Simulation summary

Q: What does CCSD(T)//ωB97X-D3(BJ) give for the gas-phase ion-pair formation e⁻ + BMeF2 → BMeF⁺ + F⁻ + e⁻ (remark: not checked against measurements)?
A: The thermochemical threshold energy at 0 K is 10.98 eV.

Q: What does HSE06 give for Ru at an interstitial site (Ru_i) in monoclinic HfO2 in P21/c, no. 14 (global-minimum configuration found for each charge state) (remark: the supercell may bias an open shell's anisotropy; not checked against measurements)?
A: The slope of the formation energy with tensile biaxial strain in the (001) plane (charge +1, Fermi level at the valence band top) is -162 meV/% and the slope of the formation energy with tensile strain under uniaxial stress along [100] (charge +1, Fermi level at the valence band top) is -71 meV/%.

Task: estimate the r²SCAN+rVV10 result for the etch step (*O)3SnF + HF(g) + H2O(g) → (*O)2SnF2···*OH + H2O(g) (HF adding across the Sn-O back bond, with H2O as the proton's relay; Sn in place of the reacting Si atom) on α-cristobalite SiO2(101) with 4.9 single silanols per nm² (1.63 nm² cell).
Answer: highest occupied level of the slab (before the step, relative to vacuum) -8.28 eV, lowest unoccupied level of the slab (before the step, relative to vacuum) -3.31 eV, highest occupied level of the slab (after the step, with any gaseous product gone, relative to vacuum) -8.37 eV and lowest unoccupied level of the slab (after the step, with any gaseous product gone, relative to vacuum) -3.53 eV

Task: estimate the rev-vdW-DF2 result for diffusion of the Al self-interstitial along the coincidence interface of NiAl(110) with two sheets of graphene (lattice-matched at 9:20 surface cells with a 30° twist, mismatch strain of 0.8% and -1.2% taken up by graphene) (remark: the same calculation in r2SCAN missed its lab check; an idealized interface; the defect's lowest form includes an antisite, and might come apart).
Answer: migration barrier in the easiest direction minus the bulk's 0.38 eV and migration barrier in the easiest direction minus the bulk's, plus the segregation energy -3.94 eV

Task: estimate the TASK on r²SCAN geometries result for Si3Ge:B (P-4m2, [B] = 2.5×10²⁰ cm⁻³, 0.694% of Si sites) (ordered alloy, periodic array of neutral dopants, site beside 4 Si, at the undoped r2SCAN lattice, site symmetry -42m, no spin-orbit coupling) (remark: not checked against measurements; another form is close in energy, and other methods may prefer it).
Answer: number of free holes per dopant 1

Task: estimate the r²SCAN+rVV10 result for monolayer GaS on a polar monolayer of α-In2Se3 (2×2 on √3×√3 cells, rotated by 30°, the polar layer strained to fit, the polar layer's dipole away from GaS, which lies on its sixfold side) (remark: not checked against measurements).
Answer: theoretical band gap 0.78 eV

Q: What does r2SCAN give for cleavage along the (001) plane of monoclinic Ga2O3 in C2/m, no. 12 (beta gallium oxide type, a longest, b shortest, beta = 104 deg, two oxygen-terminated faces formed by separating atomic layers originally 0.71 Å apart)?
A: The density of broken bonds is 21.4 per nm² and the longitudinal elastic stiffness along the plane's normal is 357 GPa.

Task: estimate the r²SCAN+rVV10//PBE0-D3(BJ) result for the gas-phase reaction Al(CH3CH(CH2)CH3)2(CH3) → Al(CH3CH(CH2)CH3)(CH3) + CH3CH(CH2)CH3 (remark: not checked against measurements).
Answer: reaction enthalpy at 298 K 299.9 kJ/mol

Task: estimate the HSE06 on r²SCAN+rVV10 geometries result for Y/Ce co-doped ZrO2 (6.25/3.12 cat.%, antipolar o-phase, Pbca) with 1.56% of its O sites vacant for charge balance (σ = 0, single SQS configuration, Zr29Y2CeO63) (remark: not checked against measurements).
Answer: theoretical band gap (counting any defect levels) 3.91 eV

Q: What does r²SCAN on r²SCAN+rVV10 geometries give for the reaction In-O + H2O → In-OH + H-O of one molecule with one In-O bond in non-crystalline InGaZnO4 (at one 2.09 Å bond picked as typical, with the attacked In bonded to 5 O, and the leaving O to 1 Ga, 1 Zn and 1 In at angles of 102° and 137° to the bond) (remark: not checked against measurements; a learned potential made the glass; other bonds change too; the search is unsure in glasses with a metal)?
A: The energy of the molecule beside the bond before it reacts (relative to the free gas and the empty glass) is -0.10 eV.

Task: estimate the r²SCAN+rVV10 result for TiO2 in its anatase form ((001) thin film, +1% in-plane biaxial strain, I41/amd, ideal anatase cell setting with a ≤ b) (remark: not checked against measurements).
Answer: lattice constant a 3.813 Å, lattice constant b 3.813 Å, lattice constant c 9.394 Å and volume per formula unit 34.14 Å³

Task: estimate the r²SCAN+rVV10 result for the reaction C2H2(g) → C2H2* (addition to dangling bonds; one C atom bonds to each site) at two neighbouring atoms of a step's edge (bare Si and bare Si) on stepped silicon (001)-(2×1) surface, nonrebonded SB edge structure, all other surface sites capped by H (cell cross-section 4.73 nm² parallel to the surface) (remark: not checked against measurements).
Answer: reaction energy (from the separated reactants to the product) -3.35 eV

Q: What does B2GP-PLYP-D3(BJ)//ωB97X-D3(BJ) give for the gas-phase dissociation EtC≡CEt → CH3CH2CCCH2 + CH3 (parent molecule: 3-hexyne) (remark: not checked against measurements)?
A: The bond dissociation energy at 0 K is 3.21 eV.

Task: estimate the scalar-relativistic r²SCAN result for an isolated neutral Ge–Ir atom pair (lowest state found, positive when the dipole vector (− to +) points toward Ir).
Answer: dipole moment (0.8 Å apart) -1.96 D, dipole moment (0.9 Å apart) -1.46 D, dipole moment (1 Å apart) -0.89 D, dipole moment (1.1 Å apart) -2.17 D, dipole moment (1.2 Å apart) -1.66 D and dipole moment (1.3 Å apart) -1.34 D

Q: What does r2SCAN give for the D022 Al3Nb(112) / 7.3 Cl atoms per nm² / D022 Al3Nb(112) junction (listed from the bottom up, close-packed rows parallel, the two leads twinned) (remark: this method missed its lab check; an idealized interface; it has moments that may be an artifact)?
A: The work of separation (at the weakest cut) is 0.27 J/m².

Task: estimate the LDA result for Ca-alloyed SrTiO3 perovskite with 4 Ca on the Sr sublattice per 8 formula units (one quasi-random cell, (110) film clamped to the lattice of SrRuO3, space group Pm, pseudocubic axes a ≤ b, single domain at 0 K and fixed strain) (remark: the same calculation in r2SCAN+rVV10 missed its lab check; the perovskite cell's tilts and polarity may come from its cation order; functionals give different space groups; for one orientation of the dopants; seems to include a switch that may be irreversible; the cell is polar, so this may be a frozen ferroelectric's response; r2SCAN+rVV10 missed a lab check of how strain shifts anatase's soft mode; omits the quantum motion that keeps real SrTiO3 non-polar).
Answer: polarization induced by 1 MV/cm (normal to the film, in the softer sense) 15.05 μC/cm² and energy density stored at 1 MV/cm (normal to the film, in the softer sense) 6.48 J/cm³